Computed values

Crystal, Symmetry, System, Method, Remark, Result
titanium molybdenum phosphide (TiMoP₂), Imm2, "(010) surface plane, film 8.2 angstroms in thickness", r2SCAN, -, density of states within about 0.2 eV of the Fermi energy 0.593 states/eV per atom
rhenium nitride (Re₂N), P6₃/mmc, "(101̄0) surface plane, film 5.0 angstroms in thickness", PBE, -, density of states within about 0.2 eV of the Fermi energy 0.570 states/eV per atom
MoGeSi, I4mm, "(110) surface, 9.3 Å film", PBEsol, -, density of states within about 0.2 eV of the Fermi energy 0.585 states/eV per atom
Ti3Cu2Al, Pmmn, "(010) surface, 16.7 Å film", PBE, -, density of states within about 0.2 eV of the Fermi energy 0.782 states/eV per atom
cadmium selenide (CdSe), -, "(110) surface slab, thickness t ≈ 8 Å", PBEsol, -, density of states within about 0.2 eV of the Fermi energy 0.076 states/eV per atom
Ni₂Cu intermetallic, I4/mmm, "(100) surface plane, film 4.9 angstroms in thickness", PBE, -, density of states within about 0.2 eV of the Fermi energy 1.568 states/eV per atom; degree of spin polarisation around EF -77.91 %; largest on-site spin moment 0.665 Bohr magnetons
tetragonal rutile vanadium dioxide, -, -, r2SCAN, -, density of states within about 0.2 eV of the Fermi energy 0.771 states/eV per atom
InAuSeTe, R3m, -, rev-vdW-DF2, doubtful, density of states within about 0.2 eV of the Fermi energy 0.242 states/eV per atom; mean Fermi velocity ⟨vF⟩ 4.300 10⁵ m/s
rhombohedral trinickel disulfide, -, "(0001) surface plane, film 11.7 angstroms in thickness", PBEsol, -, density of states within about 0.2 eV of the Fermi energy 0.767 states/eV per atom
hafnium titanium nitride (HfTiN), Pmn2₁, -, PBE, -, density of states within about 0.2 eV of the Fermi energy 0.450 states/eV per atom
nickel disilicide (NiSi₂), -, "(111) surface slab, ca. 9 Å thick, outermost silicon exchanged for copper", PBEsol, -, density of states within about 0.2 eV of the Fermi energy 0.385 states/eV per atom
silver (Ag), -, "(001) surface plane, film 12.4 angstroms in thickness", LDA, -, density of states within about 0.2 eV of the Fermi energy 0.287 states/eV per atom
RhPt intermetallic, R3̄m, "(112̄0) surface plane, film 9.5 angstroms in thickness", PBEsol, -, density of states within about 0.2 eV of the Fermi energy 1.810 states/eV per atom
FeCo intermetallic, -, "(110) surface slab, thickness t ≈ 8 Å", PBE, -, density of states within about 0.2 eV of the Fermi energy 0.687 states/eV per atom; degree of spin polarisation around EF -55.98 %; largest on-site spin moment 2.837 Bohr magnetons
MoFeAl intermetallic, I4mm, "(100) surface plane, film 4.2 angstroms in thickness", PBEsol, doubtful, density of states within about 0.2 eV of the Fermi energy 1.235 states/eV per atom
NbTaCN, Cm, "(010) surface plane, film 7.5 angstroms in thickness", LDA, -, density of states within about 0.2 eV of the Fermi energy 0.692 states/eV per atom
WC-type molybdenum phosphide, -, -, revPBE, -, density of states within about 0.2 eV of the Fermi energy 0.371 states/eV per atom; mean Fermi velocity ⟨vF⟩ 6.455 10⁵ m/s
ZrHfSe₂Te₂, P2/m, -, PBE+D3(BJ), -, density of states within about 0.2 eV of the Fermi energy 0.210 states/eV per atom; G_VRH 24.06 GPa; Young's modulus E in the Hill approximation 57.48 GPa
cadmium copper germanide (CdCuGe), Ima2, "(010) surface plane, film 6.3 angstroms in thickness", PBEsol, -, density of states within about 0.2 eV of the Fermi energy 0.362 states/eV per atom
hafnium iridium silicide (HfIrSi₂), Pmn2₁, "(100) surface plane, film 8.1 angstroms in thickness", PBE, -, density of states within about 0.2 eV of the Fermi energy 0.435 states/eV per atom
CoPt intermetallic, -, "(001) surface slab, ~9 Å thick ({311} of the parent cubic lattice), outermost Pt replaced by Pd", LDA, -, density of states within about 0.2 eV of the Fermi energy 1.364 states/eV per atom; degree of spin polarisation around EF -72.87 %; largest on-site spin moment 1.887 Bohr magnetons
vanadium niobium nitride (VNbN₂), P3m1, "(112̄0) surface plane, film 7.8 angstroms in thickness", PBE, -, density of states within about 0.2 eV of the Fermi energy 0.561 states/eV per atom
titanium tin selenide (TiSn₂Se₆), R3̄, "nanosheet, 1L", PBE, -, density of states within about 0.2 eV of the Fermi energy 0.344 states/eV per atom
copper (Cu), -, "(111) surface plane, film 10.3 angstroms in thickness", r2SCAN, -, density of states within about 0.2 eV of the Fermi energy 0.302 states/eV per atom
IrCu₅ intermetallic, C2/m, -, PBEsol, -, density of states within about 0.2 eV of the Fermi energy 0.575 states/eV per atom
titanium monosilicide (TiSi), -, "(010) surface slab, thickness t ≈ 8 Å", PBEsol, -, density of states within about 0.2 eV of the Fermi energy 0.873 states/eV per atom
strontium tin phosphide (SrSnP), P4/nmm, "(100) surface plane, film 8.6 angstroms in thickness", r2SCAN, -, density of states within about 0.2 eV of the Fermi energy 0.331 states/eV per atom
scandium gold silicide (ScAuSi), P6̄m2, "(112̄0) surface plane, film 6.3 angstroms in thickness", r2SCAN, -, density of states within about 0.2 eV of the Fermi energy 0.459 states/eV per atom
titanium molybdenum carbide (TiMoC), P3m1, "(112̄0) surface plane, film 7.5 angstroms in thickness", RPBE, -, density of states within about 0.2 eV of the Fermi energy 0.786 states/eV per atom
TaNbC2, P-6m2, -, PBEsol, -, density of states within about 0.2 eV of the Fermi energy 0.815 states/eV per atom; mean Fermi velocity ⟨vF⟩ 3.566 10⁵ m/s; G_VRH 128.1 GPa; Young's modulus E in the Hill approximation 336.2 GPa; c11 511.0 GPa; c12 182.6 GPa
NiFe intermetallic, -, "(110) surface slab, ~9 Å thick ({100} of the parent cubic lattice), outermost Fe replaced by Ru", PBE, doubtful, density of states within about 0.2 eV of the Fermi energy 1.113 states/eV per atom; degree of spin polarisation around EF -18.35 %
epsilon-SnCu₃, Pmmn, "(100) surface plane, film 6.4 angstroms in thickness", r2SCAN, -, density of states within about 0.2 eV of the Fermi energy 0.361 states/eV per atom